DFT results

We ran PET-OMat-S (machine-learned potential) on tetragonal Ga2AlNAs2 [#119] and found that its bulk modulus is 82 GPa.

We ran HSE06 hybrid DFT on zinc-blende beryllium monosulfide (at 9 gigapascals) and found that its calculated band gap is 3.8 eV. In experiments on BeS (F-43m) at ambient pressure, the band gap is 5.5 eV.